Computed values

According to PBEsol+DMFT, tetragonal BaMnAs<sub>2</sub> (space group I4/mmm) (under an applied pressure of 1.5 GPa) has a largest lasting magnetic moment of any d shell in the paramagnetic regime of 4.282 μB and a largest instantaneous d-shell magnetic moment of 4.369 μB.